Computed values

With r2SCAN+rVV10, we obtain for NbPb7S2 [P-6m2] a density of 9.94 g/cm³, an energy above competing phases of 21 meV/atom, a cohesive energy of 3.87 eV/atom and a states at Fermi level of 0.40 per eV per atom. With DFT (r2SCAN), we obtain for Rb4CO2(C2O4)2 [P2/m] an energy of formation of -1.59 eV per atom. With r2SCAN+rVV10, we obtain for NaBeAs [P4/nmm] a density of 3.48 g/cm³, an energy above competing phases of 19 meV/atom and a cohesive energy of 3.20 eV/atom. When NaBeAs (Ni2In type, P63/mmc) is measured, the density is 3.16 g/cm³ (directly measured density). Calculations on Mg2Ni3GaO8 [C2/m] with DFT (r2SCAN) yield a volume of 10.0 Å³ per atom. Calculations on LuCuSe2 [P-42_1m] with hybrid DFT (HSE06) yield a calculated band gap of 1.97 eV. Calculations on KCr2F6 [P-1] with r2SCAN+U yield a volume of 14.9 Å³ per atom. With r2SCAN+U, we obtain for NaZnNiF6 [P1] an energy of formation of -2.36 eV per atom. Calculations on LiPO2F2 [C2/m] with rev-vdW-DF2 yield a net moment of 0.00 μB per atom.